According to RPBE//rev-vdW-DF2, an adsorbed layer of NH on Si-terminated NbSi2(10-12) (surface cell area 1.53 nm²) (remark: not checked against measurements; the surface itself rearranges; lies above a mixture of thinner and denser layers in rev-vdW-DF2) has a mean formation energy per adsorbate (11.7 per nm², against NH3(g) and H2(g)) of -0.02 eV. According to rev-vdW-DF2, an adlayer of Me-amd on Al-terminated θ-CuAl2(001) (1.46 nm² cell, Me-amd: N,N'-dimethylacetamidinate) (remark: not checked against measurements; the surface itself rearranges; at best metastable in rev-vdW-DF2; may be far too high, as forms that rebuild the surface were set aside) has a mean formation energy per adsorbate (4.8 per nm², against CH4(g), NH3(g) and H2(g)) of 3.96 eV. At the optB88-vdW//rev-vdW-DF2 level, layer of F adatoms on the (110) surface of NiAl with mixed Al-Ni termination (surface cell area 0.94 nm²) (remark: not checked against measurements) shows a mean formation energy per adsorbate (1.1 per nm², against F2(g)) of -3.81 eV. According to r2SCAN+rVV10//rev-vdW-DF2, an adsorbed layer of CHC on Si-terminated NiSi2(111) (surface cell area 1.15 nm²) (remark: not checked against measurements) has a mean formation energy per adsorbate (0.9 per nm², against CH4(g) and H2(g)) of 4.08 eV. At the r2SCAN+rVV10//rev-vdW-DF2 level, adsorbed SiH on the (0001) surface of ruthenium (surface cell area 1.02 nm²) shows a mean formation energy per adsorbate (14.7 per nm², against SiH4(g) and H2(g)) of -1.33 eV and a mean formation energy per adsorbate (15.7 per nm², against SiH4(g) and H2(g)) of -1.19 eV. According to optB88-vdW//rev-vdW-DF2, an adlayer of CH2CHCH2 on Mo(110) (1.12 nm² cell) has a mean formation energy per adsorbate (0.9 per nm², against CH4(g) and H2(g)) of 1.24 eV, a mean formation energy per adsorbate (1.8 per nm², against CH4(g) and H2(g)) of 1.24 eV, a mean formation energy per adsorbate (2.7 per nm², against CH4(g) and H2(g)) of 1.27 eV, a mean formation energy per adsorbate (3.6 per nm², against CH4(g) and H2(g)) of 1.39 eV, a mean formation energy per adsorbate (4.5 per nm², against CH4(g) and H2(g)) of 1.75 eV and a mean formation energy per adsorbate (5.3 per nm², against CH4(g) and H2(g)) of 2.21 eV. At the r2SCAN+rVV10//rev-vdW-DF2 level, an adlayer of iPr-amd on Ni/Si-terminated NiSi(111) (1.54 nm² cell, iPr-amd: N,N'-diisopropylacetamidinate) (remark: not checked against measurements) shows a mean formation energy per adsorbate (0.6 per nm², against CH4(g), NH3(g) and H2(g)) of 5.25 eV, a mean formation energy per adsorbate (1.3 per nm², against CH4(g), NH3(g) and H2(g)) of 5.50 eV, a mean formation energy per adsorbate (1.9 per nm², against CH4(g), NH3(g) and H2(g)) of 5.87 eV and a mean formation energy per adsorbate (2.6 per nm², against CH4(g), NH3(g) and H2(g)) of 6.63 eV. At the r2SCAN+rVV10//rev-vdW-DF2 level, layer of H adatoms on the (111) surface of Al3Sc with mixed Al-Sc termination (surface cell area 1.16 nm²) (remark: not checked against measurements) shows a mean formation energy per adsorbate (23.2 per nm², against H2(g)) of -0.03 eV. According to rev-vdW-DF2, an adlayer of RuCp on Ru/Si-terminated CsCl-type RuSi(110) (surface cell area 0.97 nm²) (remark: not checked against measurements; at best metastable in rev-vdW-DF2; a forced packing, past saturation) has a mean formation energy per adsorbate (5.1 per nm², against Ru(s), CH4(g) and H2(g)) of 6.60 eV. At the RPBE//rev-vdW-DF2 level, an adlayer of MoCp on Si-terminated hexagonal MoSi2(10-11) (surface cell area 1.07 nm²) (remark: not checked against measurements) shows a mean formation energy per adsorbate (0.9 per nm², against Mo(s), CH4(g) and H2(g)) of 5.43 eV, a mean formation energy per adsorbate (1.9 per nm², against Mo(s), CH4(g) and H2(g)) of 5.61 eV and a mean formation energy per adsorbate (2.8 per nm², against Mo(s), CH4(g) and H2(g)) of 5.81 eV. At the rev-vdW-DF2 level, an adlayer of NH on Cu(111) (0.9 nm² cell) (remark: the surface itself rearranges) shows a mean formation energy per adsorbate (6.7 per nm², against NH3(g) and H2(g)) of 0.87 eV and a mean formation energy per adsorbate (8.9 per nm², against NH3(g) and H2(g)) of 1.07 eV. According to rev-vdW-DF2, an adlayer of CHC on Si-terminated CoSi2(111) (1.12 nm² cell) (remark: not checked against measurements) has a mean formation energy per adsorbate (8.1 per nm², against CH4(g) and H2(g)) of 3.65 eV. According to rev-vdW-DF2, oxygen adatom layer on the silicon-terminated Mo5Si3(110) surface (surface cell area 1.01 nm²) (remark: not checked against measurements; the surface itself rearranges; at best metastable in rev-vdW-DF2) has a mean formation energy per adsorbate (23.9 per nm², against O2(g)) of -3.29 eV. At the r2SCAN+rVV10//rev-vdW-DF2 level, an adlayer of HfCp on Hf/N-terminated HfN(100) (surface cell area 1.03 nm²) (remark: not checked against measurements; may be too high, as it was run without spin) shows a mean formation energy per adsorbate (3.9 per nm², against Hf(s), CH4(g) and H2(g)) of 4.49 eV. At the r2SCAN+rVV10//rev-vdW-DF2 level, an adlayer of EtCp on Ir(211) (surface cell area 1.09 nm²) (remark: not checked against measurements) shows a mean formation energy per adsorbate (0.9 per nm², against CH4(g) and H2(g)) of 4.59 eV, a mean formation energy per adsorbate (1.8 per nm², against CH4(g) and H2(g)) of 4.73 eV and a mean formation energy per adsorbate (2.7 per nm², against CH4(g) and H2(g)) of 5.02 eV. According to r2SCAN+rVV10//rev-vdW-DF2, an adsorbed SiF layer on the Si-terminated (021) surface of C49-phase TiSi2 (lattice constants a < c < b) (surface cell area 1.36 nm²) (remark: not checked against measurements; at best metastable in rev-vdW-DF2) has a mean formation energy per adsorbate (13.3 per nm², against HF(g), SiH4(g) and H2(g)) of -1.16 eV.